monoclinic hafnium oxide in P2<sub>1</sub>/c, Ba–vacancy complex (Ba<sub>Hf</sub>–V<sub>O</sub>), charge -1, spin 1/2, on the O site with 3 Hf at a mean 2.08 Å, about C1 symmetry, nucleus: Ba with 8 O at 2.38 to 3.37 Å, part of the defect, 3.54 Å from the atom with the most spin / r2SCAN on HSE06 geometries / quadrupole coupling eQVzz/h of ¹³⁷Ba: -126 MHz / net spin on the atom (in its Voronoi cell): 0.166 electrons
non-crystalline In-Zn oxide of metal composition In:Zn = 1:3, Zn atom (bonded to 5 O and 1 H; to 5 O without the defect; 1.77 Å from the defect) at interstitial H (charge -1; as H on metal; nearest metals Zn at 1.7 Å, Zn at 1.8 Å, Zn at 2.4 Å, Zn at 3.0 Å and Zn at 3.3 Å) / DFT-r2SCAN (remark: not checked against measurements; a learned potential made the glass; it may ionize in a larger cell; usually not the lowest form at this charge; without the cell's charged background, about 0.2 eV higher per unit of positive charge; with the core hole its sign may differ) / initial-state Zn 1s binding-energy shift (relative to its element's mean in the defect-free film): -0.07 eV / initial-state Zn 1s binding-energy shift (relative to the same atom without the defect): 0.12 eV
gaseous VEt3(OH), name: triethyl(hydroxo)vanadium / ωB97M-V without VV10//ωB97X-D3(BJ) / dipole moment: 0.93 D
O vacancy with added 2 H near the interface of SiO2 on relaxed Si0.25Ge0.75(001), depth in a-SiO<sub>2</sub> = 0.0 Å, relative to interface 1 / DFT-HSE06 (remark: one site in one model; the passivant doesn't stay bonded at the defect) / net spin moment (charge state +1): 1 μB / largest Hirshfeld spin of one atom, on Si (charge state +1): 0.54 μB